Calculated properties

crystal & case & theory & remark & result \\
\hline
pristine ruthenium (0001) substrate & Si atom (bonded to 3 Cl and Si; one of 2 alike) of intact adsorbed Si2Cl6, 0.99 nm⁻² coverage & r2SCAN+rVV10 & at best metastable, as a reacted form is lower & r(Si-Cl) 2.04 Å; d_Si-Si 2.37 Å; height above the topmost non-hydrogen atom of the adsorbate-free surface 3.9 Å \\
(0001) surface of β-Si$_3$N$_4$ with NH$_2$ and NH coverages of 6.0 and 6.0 nm⁻² & Si atom (in Cl2Si; bonded to 2 Cl, and to 2 N of the surface) of the adsorbed product of the step N-H* + N-SiCl3* → (N)2SiCl2* + HCl (earlier: SiCl4 binds at N-H and loses Cl as HCl), 0.67 nm⁻² coverage & r2SCAN+rVV10 & the product may have lower forms & r(Si-Cl) 2.08 Å; smallest r(Si–N) to a substrate atom 1.67 Å; d$_{max}$(Si–N) to the surface 1.71 Å; height above the topmost non-hydrogen atom of the adsorbate-free surface 0.2 Å \\